Formula, Space group, Theory, Remark, Energy of mixing from Cd3SnS2Se2 and Cd3SnS2Te2 in the Pmm2 structure [meV/atom]
Cd6Sn2S4Te3Se, Fmm2, PET-OMat-S (machine-learned potential), doubtful: the cell and its end members may not have kept one structure, 2.513